DFT results

wurtzite InP (10-10) in P6₃mc, 3.6 Å film | LDA | surface energy: 0.58 J m-2 [experiment: InP (F-43m): surface energy 0.86 J/m² (single crystal, (110) face, indentation bend fracture)]
ordered PbS₀.₅Se₀.₅ (100) in P4/nmm, 8.6 Å film | PBE (remark: doubtful: it includes the strain energy of another functional's geometry) | surface energy: 0.21 J m-2
LuNbSe₆ in Pm | WC (remark: doubtful: it includes the strain energy of another functional's geometry) | formation energy: -0.87 eV per atom
SrCd₂As₂ (10-11) in P-3m1, 6.8 Å film | PBEsol | surface energy: 0.44 J m-2